compound & space group & system & theory & result \\
\hline
AlBa$_{2}$Ca & P4mm, tetragonal & - & HSE06 & lowest ω$_{opt}$(Γ) (< 0 if imaginary) 32.46 cm⁻¹ \\
AuBiTe$_{2}$ & R$\bar{3}$m, rhombohedral & - & r2SCAN & lowest ω$_{opt}$(Γ) (< 0 if imaginary) 26.51 cm⁻¹ \\
Ni$_{2}$ReTi$_{3}$ & P4/mmm, tetragonal & +1.5% axial strain in the [100] direction & PBEsol & lowest ω$_{opt}$(Γ) (< 0 if imaginary) 98.79 cm⁻¹ \\
BrH$_{3}$Si & Cmc2$_{1}$, orthorhombic & 4 GPa & r²SCAN+D3(BJ) & lowest ω$_{opt}$(Γ) (< 0 if imaginary) 55.14 cm⁻¹ \\
GeNi$_{2}$Ru$_{2}$Si$_{3}$Sr$_{2}$ & C2, monoclinic & - & PBEsol & lowest ω$_{opt}$(Γ) (< 0 if imaginary) 111.3 cm⁻¹ \\
Be$_{2}$SSe & I$\bar{4}$2d, tetragonal & - & PBEsol & lowest ω$_{opt}$(Γ) (< 0 if imaginary) 156.7 cm⁻¹; mean high-frequency relative permittivity 5.799; average lattice thermal conductivity at 300 K 58.06 W/m·K; lattice contribution to the thermal conductivity normal to the c axis at 300 K 56.59 W/m·K; lattice thermal conductivity κ$_{L}$ along c at 300 K 60.99 W/m·K; lattice thermal conductivity (κ$_{xx}$ + κ$_{yy}$ + κ$_{zz}$)/3 at 300 K with one isotope per element 74.77 W/m·K \\
Ga$_{2}$MgTi & P4/mmm, tetragonal & +1.6% [001] uniaxial strain, lateral dimensions fixed & PBEsol & lowest ω$_{opt}$(Γ) (< 0 if imaginary) 144.8 cm⁻¹ \\
AgBiOSe & P4/nmm, tetragonal & +1.5% (110) biaxial strain & PBEsol & lowest ω$_{opt}$(Γ) (< 0 if imaginary) 31.33 cm⁻¹ \\